First-principles data

Calculations on the band of the antisymmetric C-H stretch of CH3 bonded to N (the highest in wavenumber of 3 such; one mode per cell) at the reacting site after the step N-H* + HfCp(NMe2)3 → N-Hf(C5H5)(NMe2)2* + HNMe2 on β-Si3N4(0001) with 6.0 NH2 and 6.0 NH per nm² (1.5 nm² cell) with rev-vdW-DF2 (remark: not checked against measurements; the product may have lower forms) yield a surface-normal component of the infrared intensity per cell of 0.3 km/mol.
Calculations on the band of the twist of CH2 bonded to C and Si (mixed with the rock of CH3 bonded to C; the lower in wavenumber of 2 such; one mode per cell) at the reacting site after the step O-H* + Si(nPr)(OMe)3 → O-Si(nPr)(OMe)2* + MeOH on α-cristobalite SiO2(101) with 4.9 single silanols per nm² (1.6 nm² cell) with GGA-PBEsol (remark: not checked against measurements; the product may have lower forms) yield a surface-normal component of the infrared intensity per cell of 1.5 km/mol.
Calculations on the band of the antisymmetric Si-H stretch of SiH3 bonded to Si (2 modes per cell) at the reacting site after the step Si2H6(g) → SiH3* + SiH3* (at the two atoms of one dimer (bare Si and bare Ge)) on Si(001)-(2×1) surface terminated with hydrogen except at the reaction site (2.4 nm² cell) with rev-vdW-DF2 (remark: not checked against measurements; the product may have lower forms) yield a surface-normal component of the infrared intensity per cell of 13 km/mol.
Calculations on the band of the in-plane vibration of H bonded to three W (the lower in wavenumber of 2 such; 2 modes per cell) at the reacting site after the step H2 → H* + H* (H2 dissociates at a bond to H) on bare W(110) (1.1 nm² cell) with r²SCAN+rVV10 (remark: not checked against measurements; the product may have lower forms) yield a surface-normal component of the infrared intensity per cell of 0.0 km/mol.
Calculations on the band of the rock of CH3 bonded to N (mixed with the antisymmetric deformation of CH3 bonded to N; the highest in wavenumber of 3 such; one mode per cell) at the reacting site after the step SiMe3(NMe2) → SiMe3* + NMe2* on bare α-Al2O3(0001) (1.4 nm² cell) with rev-vdW-DF2 (remark: not checked against measurements; the product may have lower forms) yield a surface-normal component of the infrared intensity per cell of 23 km/mol.
With GGA-PBEsol, we obtain for the band of the antisymmetric Al-N stretch of NH bonded to three Al (mixed with the skeletal bend at NH bonded to three Al; skeletal bend at Al bonded to F and three N; 7 modes per cell) on AlN(10-10), with one F on each top Al and one H on each top N (0.9 nm² cell) (remark: not checked against measurements; rough, from few k-points) an IR intensity per cell summed over both in-plane directions of 2000 km/mol.
Calculations on the band of the symmetric Ru-F stretch of F bonded to three Ru (one mode per cell) at the reacting site before the step F* + H* → HF (earlier: HF dissociates at a bond to H) on bare Ru(0001) (1.0 nm² cell) with rev-vdW-DF2 (remark: not checked against measurements) yield a surface-normal component of the infrared intensity per cell of 6.8 km/mol.
Calculations on the band of the bend of OH bonded to two Hf (the highest in wavenumber of 5 such; one mode per cell) at the reacting site before the step O-H* + O-HfCl3* → (O)2HfCl2* + HCl (earlier: HfCl4 binds at O-H and loses Cl as HCl) on hydroxylated (-111)-oriented monoclinic HfO2 surface with 2.3 × 10¹⁴ terminal and 2.3 × 10¹⁴ bridging OH per cm² (1.3 nm² cell) with rev-vdW-DF2 (remark: not checked against measurements) yield a surface-normal component of the infrared intensity per cell of 0.7 km/mol.